DFT results

InLuZn (space group P-62m)
functional: HISS
computed energy band gap: 0.00 eV

monoclinic ordered Lu2Si1.5Ge0.5O7 (space group Pm)
functional: DD-r²SCANH
computed energy band gap: 7.91 eV

ZnSe
functional: PBE0-1/3
computed energy band gap: 3.69 eV
experiment: band gap 2.7 eV (zincblende, 298 K)

Au4Cu3 (space group I4/mmm)
functional: DFT (r2SCAN)
computed energy band gap: 0.00 eV

Rb2Na2STe (space group P4mm), on the lattice of Cs2Na2STe
functional: DD-RSH-CAM
computed energy band gap: 3.30 eV

tetragonal Ga3P2As (space group I-4m2), -1% biaxial strain in the (001) plane
functional: SCAN
computed energy band gap: 1.60 eV

orthorhombic B5N3PAs (space group Imm2)
functional: M06-SX
computed energy band gap: 1.42 eV

trigonal KPtO6I (space group P312), -0.75% biaxial strain in the (11-20) plane
functional: r²SCAN0
computed energy band gap: 4.90 eV